DD-PBE0 gives F_O in a-InGaZnO4 (at an O site originally bonded to Zn at 1.97 Å, In at 2.06 Å, In at 2.20 Å, In at 2.21 Å) (remark: a learned potential made the glass; not checked against measurements; one site in one model; the ion has left its site, so it's more like an interstitial near a neutral vacancy) a charge-state transition level (+/-) under the CBM of 0.42 eV.